Calculated properties

hybrid DFT (HSE06) predicts that CsRbMg2Cl6 (Fm-3m) (remark: doubtful: it includes the strain energy of another functional's geometry) has an alloy formation enthalpy from the Pm-3m parent compounds RbMgCl3 and CsMgCl3 of 1.130 meV atom⁻¹.